Simulation summary

Within r2SCAN+rVV10, Hf0.5Zr0.5O2:Zn,W (3.12 and 3.12 cat%, respectively) in the monoclinic P21/c phase (stress-free, one quasi-random Hf15Zr15ZnWO64 cell) is found to have an effective coordination number of W of 6.3, a mean bond length of W of 1.971 Å, an effective coordination number of O of 3.4 and a mean bond length of O of 2.124 Å.

Within r2SCAN+rVV10, the antipolar Pbca phase of Hf0.5Zr0.5O2 with Al and W substituted on 6.25% and 3.12% of the cation sites, respectively (stress-free, one quasi-random Zr15Hf14Al2WO64 cell) is found to have an effective coordination number of W of 6.4, a mean bond length of W of 1.968 Å, an effective coordination number of O of 3.3 and a mean bond length of O of 2.116 Å.